DFT results

## hcp Ag in P63/mmc, Li substituting for Ag, 6.25% Li
DFT (PBEsol) results
near-Fermi-level density of states (DOS, window half-width ≈ 0.4 eV): 0.287 states/eV per atom

## WCr in Pm3̄m
r2SCAN meta-GGA results
atomic volume: 13.6 Å^3/atom

## HfCu₂Al in P6₃/mmc, neutral Al antisite on the Hf site, 32 atoms/cell
DFT-LDA results
near-Fermi-level density of states (DOS, window half-width ≈ 0.4 eV): 0.393 states/eV per atom

## Au₅Cu₂Ni₂ in Imm2
OFR2 results
calculated bandgap energy: 0.00 eV

## Zr₃PdCu₂Al₃ in P31m, neutral Zr antisite on the Cu site, 27 atoms/cell
rVV10 results
near-Fermi-level density of states (DOS, window half-width ≈ 0.4 eV): 0.637 states/eV per atom

## Pd₄Ni₅ in I4/mmm
DFT (PBEsol) results
unit-cell edge length a: 7.754 Å
lattice parameter c: 3.705 Å
calculated density: 10.72 g cm⁻³
average nearest-neighbor distance ⟨d_NN⟩: 2.492 Å
separation of the closest pair of atoms: 2.490 Å

## (112̄0)-oriented SrLaTeSe surface in R3m, thickness t = 11.0 Å
TASK results
near-Fermi-level density of states (DOS, window half-width ≈ 0.2 eV): 0.351 states/eV per atom

## ordered ScAs₀.₂₅Sb₀.₇₅ in Cmmm
DFT (PBEsol) results
near-Fermi-level density of states (DOS, window half-width ≈ 0.4 eV): 0.215 states/eV per atom